Calculated properties

Crystal & Space group & Case & Method & Remark & Result \\
\hline
oxygen vacancy in amorphous indium–gallium–zinc oxide (In:Ga:Zn atomic ratio 5:1:3) & - & 168-atom sample no. 2, Fermi level at the conduction band minimum, against ½O2 & HISS & a learned potential made the glass; not checked against measurements & formation energy at the most stable site (charge +2) 1.91 eV \\
tetragonal strontium titanium oxide & - & Re on the Ti site (Re$_{Ti}$), net spin 0 μB at charge +3 and 1 μB at charge +2 & r²SCAN + one-dimensional multiphonon theory with HSE06 coupling & the carrier changes its orbital on the way; depends on the cell's size; may include a distortion of the host itself; from an extrapolated curve; other routes probably dominate; such values missed their lab check badly, and real capture can be far faster & direct multiphonon capture cross-section at 300 K (electron capture at charge +3) 1.3e-14 cm² \\
silicon-I & - & pair made of a Cr interstitial defect and a Ga substitutional (Cr$_{i}$–Ga$_{Si}$), charge 0, spin 5/2, about C3v symmetry, nucleus: Si with 4 Si at 2.35 to 2.36 Å, 4.55 Å from the atom with the most spin, mean of 3 alike & DD-PBE0 on HSE06 geometries & the isotropic part lacks core polarization & isotropic ²⁹Si hyperfine coupling a -3.27 MHz; axial ²⁹Si hyperfine coupling b (A∥ = a + 2b) -0.18 MHz \\
Al$_{8}$SbAs$_{7}$ & F$\bar{4}$3m & Sn on the Sb site (Sn$_{Sb}$), an ordered alloy & DD-RSH-CAM & a lower state may be missing; this method missed its lab check on levels & zero phonon line (electron capture at charge 0) 0.96 eV; relaxation energy (electron capture at charge 0) 0.29 eV; mean phonon energy (electron capture at charge 0) 39 meV; lower bound on the Huang Rhys factor (electron capture at charge 0) 7.5; classical barrier to nonradiative capture (electron capture at charge 0) 0.37 eV; emission peak if radiative (electron capture at charge 0) 0.66 eV \\
amorphous In-Ga-Zn oxide (In:Ga:Zn = 1:1:2) & - & O atom (bonded to 1 In, 1 Ga and 2 Zn; to 1 Ga and 2 Zn without the defect; 1.99 Å from the defect) at an O vacancy (charge +2; the missing O was bonded to 2 In and 2 Zn; nearest metals Zn at 1.8 Å, In at 2.3 Å, In at 2.3 Å, Zn at 2.8 Å and Ga at 3.3 Å) & LAK on r²SCAN geometries & such values missed their lab check; a learned potential made the glass & quadrupole coupling C_Q of ¹⁷O -3.82 MHz \\
α-quartz SiO2 & P3221 & Ga on Si's site next to interstitial Cu, charge -1, spin 1/2, about C1 symmetry, nucleus: O with 2 Si at 1.60 to 1.64 Å, 3.24 Å from the atom with the most spin & DD-PBE0 on HSE06 geometries & this charge is never the stable one & isotropic ¹⁷O hyperfine coupling a -27.9 MHz; axial ¹⁷O hyperfine coupling b (A∥ = a + 2b) -5.41 MHz; quadrupole coupling eQVzz/h of ¹⁷O -5.32 MHz; net spin on the atom (in its Voronoi cell) 0.039 electrons \\
bilayer of MoSiGeN4 (N-Si-N-Mo-N-Ge-N from the bottom) on MoSiGeN4 (N-Ge-N-Mo-N-Si-N from the bottom) in AbBcBbA CbBaBbC stacking & - & sites lettered from the bottom, anions in capitals & HSE06 on r²SCAN+rVV10 geometries & not checked against measurements & valence band maximum relative to the vacuum above (at Γ) -6.157 eV; share of the valence band maximum on layer 1 from the bottom 50 %; share of the valence band maximum on layer 2 from the bottom 50 %; conduction band minimum relative to the vacuum above (at K) -4.295 eV; share of the conduction band minimum on layer 1 from the bottom 50 %; share of the conduction band minimum on layer 2 from the bottom 50 % \\
amorphous In-Ga oxide (In:Ga = 3:1) & - & In atom (bonded to 6 O; 3.27 Å from the defect) at interstitial H (charge -1; as H on metal; nearest metals In at 1.9 Å, In at 2.0 Å, Ga at 2.7 Å, In at 3.2 Å and In at 3.2 Å) & LAK on r²SCAN geometries & such values missed their lab check, which had only other elements; a learned potential made the glass; usually not the lowest form at this charge; includes a lasting rearrangement of the glass; the sign means little, as η is near 1 & quadrupole coupling C_Q of ¹¹⁵In -278 MHz \\
sodium- and gallium-codoped wurtzite ZnO, with 8.33% and 8.33% of cation sites occupied, respectively & - & stress-free, one quasi-random Zn40Na4Ga4O48 cell, lowest unconstrained path found for polarization reversal in 48 formula units & DFT-PBEsol & not checked against measurements & switching barrier 47.9 meV per formula unit \\
the reaction Cu(CF2C(O)CHC(CF3)O)(hfac)* → Cu(hfac)* + CF2C(O)CHC(CF3)O* on Al/Cu-terminated η2-CuAl(001) (axes b < c < a) & - & hfac: hexafluoroacetylacetonate & RPBE//rev-vdW-DF2 & the barrier may be too low, as DFT didn't follow the whole path & activation barrier from the adsorbed reactant 0.10 eV \\
P-on-In defect near the interface of Al$_{2}$O$_{3}$ on an In-terminated InP(001) substrate & - & 3.0 Å into the InP from interface 1, the upper cation-terminated (001) face of InP against Al2O3, at a site bonded to 4 P, Fermi level at the VBM of InP, against black P and tetragonal In & hybrid DFT (HSE06) & one site in one model; includes a wider rearrangement of the stack; not converged with the cell's size; a hybrid's energy for a metal is a doubtful reference; not checked against measurements & formation energy (charge 0) 2.04 eV \\
cubic diamond (carbon) & - & pair made of an O substitutional and a Mg substitutional (O$_{C}$–Mg$_{C}$), charge +1, spin 3/2, about Cs symmetry, nucleus: C with 3 C at 1.49 to 1.50 Å and 1 Mg at 2.35 Å, with the most spin & DD-PBE0 on HSE06 geometries & the ground state is unsure & isotropic ¹³C hyperfine coupling a 42.4 MHz; axial ¹³C hyperfine coupling b (A∥ = a + 2b) 25.0 MHz; net spin on the atom (in its Voronoi cell) 0.633 electrons \\
a-Ga-Zn-O (cation ratio Ga:Zn = 1:1) & - & O atom (of a hydroxyl; neighbours Zn at 1.91 Å (which has 4 O), Zn at 1.99 Å (3 O); H at 0.969 Å; 0.97 Å from the defect) at interstitial H (charge -1; as a hydroxyl; nearest metals Zn at 2.5 Å, Zn at 2.6 Å, Zn at 3.0 Å, Ga at 3.0 Å and Zn at 3.2 Å) & r²SCAN ΔSCF & a learned potential made the glass; metals trap two of the electrons; without the cell's charged background, about 0.2 eV higher per unit of positive charge & core-level O 1s binding-energy shift (relative to its element's mean in the defect-free film) 1.03 eV \\
SiH3N(C(CH3)(NCH(CH3)2))(CH(CH3)2) adsorbed on Co/Si-terminated CoSi2(110) & - & - & r²SCAN+rVV10//rev-vdW-DF2 & the same calculation in rev-vdW-DF2 missed its lab check on binding energies; a lower, chelated state may have been missed; some starts fell apart, so it may be short-lived & harmonic free energy of adsorption at 10 Pa (400 °C) 1.28 eV \\
alpha-aluminium oxide & - & pair made of Y on the Al site and N on the O site (Y$_{Al}$–N$_{O}$), charge +1, atom: Y with 9 O at 2.08 to 3.07 Å and 1 N at 2.19 Å, part of the defect & r²SCAN ΔSCF & such values missed their lab check, which had only other elements & core-level Y 3d binding-energy shift (relative to Y on Al's site at charge 0) 0.86 eV; initial-state part of the Y 3d shift (relative to Y on Al's site at charge 0) 1.05 eV; final-state (screening) part of the Y 3d shift (relative to Y on Al's site at charge 0) -0.19 eV \\
hydroxylated monoclinic HfO$_{2}$(001) surface (7.6 bridging OH/nm²) & - & O atom (bonded to C, and to Hf of the surface) of intact adsorbed HCOOH, coverage 0.95 per nm² & PBEsol ΔSCF on r²SCAN+rVV10 geometries & its lab check passed, but had no case like this; at best metastable, as a reacted form is lower & core-level O 1s binding energy (from the vacuum level of the adsorbate-free surface, calibrated to one measured line) 538.20 eV; core-level O 1s binding-energy shift (relative to the substrate's own line) 2.80 eV \\